reactant complex of the gas-phase protolysis Cu(dmap)2 + H2O2 → Cu(dmap)(OOH) + Hdmap, doublet; Hdmap: 1-dimethylamino-2-propanol, dmap: 1-dimethylamino-2-propoxide by ωB97X-D3(BJ) => length of the Cu–O bond that is cleaved in the reaction 1.92 Å, Cu-O Mayer bond order (bond broken by the reaction) 1.02, length of the H–O bond that is cleaved in the reaction 1.02 Å, H-O Mayer bond order (bond broken by the reaction) 0.85, copper–oxygen distance for the bond that the reaction forms 2.60 Å, Mayer bond order of the Cu–O bond formed in the reaction 0.13